Calculated properties

WC predicts that Sc3InN4 (Pmmm) (+1.5% shear strain between [100] and [010]) has a computed smallest valence-to-conduction band gap at the same k-point of 0.647 eV.
GGA-PBEsol predicts that Al2Ru (P-3m1) has a density of 5.833 g/cm³, an average distance from each atom to its closest neighbor of 2.539 Å, an a-axis length of 2.859 Å, a unit-cell edge length c of 6.236 Å and a ⟨dNN⟩ (Ru site, 12-fold coordination) of 2.699 Å. In the lab, Al2Ru (Fddd) shows a density of 6.206 g/cm³ (X-ray).
PET-OMat-S+D3(BJ) (machine-learned potential) gives CuAu-ordered GaAlN2 a relative energy vs. the Cm polymorph of 8.81 meV per atom.
HSE06@PBE gives InAlAs2 (P3m1) (+1.2% uniaxial strain along [0001]) a computed smallest valence-to-conduction band gap at the same k-point of 1.062 eV.